BCCuY (P4/nmm), (1 0 0) surface, d_slab = 7.1 Å
functional: OFR2
remark: doubtful: it includes the strain energy of another functional's geometry
surface energy: 2.08 J m-2

GeSb₂Te₄ (GST124) (R3m), point defect Mg(Ge), 14.3% Mg-doped
functional: DFT-HSE06
calculated maximum bandgap in the neighbourhood of the Fermi energy: 0.528 eV
calculated electronic gap between occupied and empty levels: 0.528 eV

As₈Ge₃SiZn₄ (C2)
functional: DFT-PBEsol
average DOS within approximately ±0.4 eV of the Fermi level: 0.119 states/eV per atom
mixing energy relative to ZnGeAs₂ and ZnSiAs₂ in the Ama2 structure: 3.078 meV/atom

MgAg2TiS4 (I-4), (100) surface, 5.6 Å film
functional: DFT-PBEsol
surface energy: 0.39 J m-2

CaRuSn, (100) slab, slab thickness of about 9 Å, surface indexed in the ordered cell
functional: EV93
average DOS within approximately ±0.2 eV of the Fermi level: 0.645 states/eV per atom

BiFeO₄ (Cmmm)
functional: PBEsol+DMFT
maximum long-time d-shell magnetic moment in the paramagnetic phase: 4.659 μB
largest instantaneous d-shell magnetic moment: 4.694 μB

LaGe2NbO8 (I-4), neutral Ge vacancy (site 2 of 2), 60-atom cell
functional: TM
net magnetic moment of the simulation cell (spin only): 4 μB
maximum local spin moment: 0.426 μB

Ti2NiB2 (P4/mbm), Co substituting for Ni, 1 in 8
functional: BEEF-vdW
average DOS within approximately ±0.4 eV of the Fermi level: 0.619 states/eV per atom